First-principles data

At the PBEsol on HSE06 geometries level, interstitial N next to Zr at the Al position in wurtzite aluminum nitride (charge -1, spin 1/2, about C1 symmetry, nucleus: N with 3 Al at 1.76 to 2.00 Å and 1 Zr at 2.05 Å, part of the defect, 2.06 Å from the atom with the most spin) (remark: this charge is never the stable one) shows a ¹⁴N isotropic hyperfine coupling constant of 28.3 MHz, a nitrogen-14 anisotropic hyperfine parameter (A∥ − a)/2 of 20.2 MHz, a quadrupolar coupling constant CQ for nitrogen-14 of 1.92 MHz and a site spin magnetisation (Voronoi-cell integration) of 0.371 electrons. At the PBEsol on HSE06 geometries level, Li at the Ga position next to Fe at the Ga position in wurtzite gallium(III) nitride (P6_3mc) (charge 0, spin 5/2, about C1 symmetry, nucleus: N with 3 Ga at 1.94 to 1.96 Å and 1 Li at 2.30 Å, 3.84 Å from the atom with the most spin) (remark: the ground state is unsure; may be spin-contaminated; not a gapped ground state in this method) shows a ¹⁴N isotropic hyperfine coupling constant of 2.91 MHz, a nitrogen-14 anisotropic hyperfine parameter (A∥ − a)/2 of 4.58 MHz, a quadrupolar coupling constant CQ for nitrogen-14 of 1.85 MHz and a site spin magnetisation (Voronoi-cell integration) of 0.499 electrons.